MnP-type NiSi (space group Pnma), +3.6% shear strain between [001] and [100]; LDA; calculated E_g: 0.00 eV [observed: unstrained NiSi (Pnma): band gap 0 eV (metallic, no gap)]
Zr2TiWSi4 (space group Pm), +2.25% biaxial strain in the (001) plane; GGA-PBEsol; calculated E_g: 0.00 eV
In2Ga2AsSb3 (space group P3m1); HSE12s; calculated E_g: 0.00 eV
La4PtO8 (space group Cmmm), at 3 GPa; HSE06; calculated E_g: 3.23 eV
Na2O (space group R-3m); MN12-L; calculated E_g: 1.35 eV
Ge3ZnS4 (space group R-3m); HSE06; calculated E_g: 0.39 eV
cubic strontium titanate, +1.2% biaxial strain in the (111) plane; evGW@r2SCAN; calculated E_g: 4.17 eV [observed: unstrained SrTiO3 (cubic perovskite, Pm-3m): band gap 3.2 eV]
Zr3Ir2Cu (space group Cmmm), -1.5% uniaxial strain along [001]; WC; calculated E_g: 0.00 eV
delafossite CuAlO2 (space group R-3m), -1% uniaxial strain along [0001]; r2SCAN0; calculated E_g: 4.60 eV
K2NaLaF6 (space group I4/m); M05; calculated E_g: 9.12 eV
In2AlSb3 (space group I4/mmm), +3% uniaxial strain along [110]; rVV10; calculated E_g: 0.00 eV
Y2Cu2S (space group P-6m2); HSE06; calculated E_g: 0.00 eV
TlNbOBr4 (space group C2), -0.8% biaxial strain in the (010) plane; HSE06; calculated E_g: 1.78 eV
Cu3SbS4 (space group P-43m), -3% biaxial strain in the (110) plane; SOGGA; calculated E_g: 0.00 eV [observed: unstrained Cu3SbS4 (famatinite, I-42m): band gap 0.74 eV (298 K)]
SrMgSb (space group I4/mmm); mBEEF; calculated E_g: 0.00 eV
WRu2Zn (space group P4/mmm); HSE12; calculated E_g: 0.00 eV
mercuric oxide (space group P3221), +1.5% biaxial strain in the (10-10) plane, other dimensions held; DSH; calculated E_g: 3.40 eV [observed: unstrained HgO (Pnma): band gap 2.2 eV]
CsCrSO6 (space group P312), on the lattice of CsMoSO6; GW (G₀W₀@r2SCAN); calculated E_g: 1.61 eV
Ba2ScBiNb2O9 (space group Cmmm); HSE06; calculated E_g: 0.00 eV
silver pyrosilicate (space group P2/c); r2SCAN0 (remark: doubtful: the cell may not be fully relaxed); calculated E_g: 2.41 eV
VSSe (space group Cm), spins alternating (010) planes; rev-vdW-DF2; calculated E_g: 0.00 eV
K2ZrTiO6 (space group Cm); GW (G₀W₀@r2SCAN); calculated E_g: 4.38 eV
InAl7As7P (space group Cm); HSE06; calculated E_g: 2.00 eV
NaRhS2 (space group P-3m1); LC-ωPBE; calculated E_g: 7.10 eV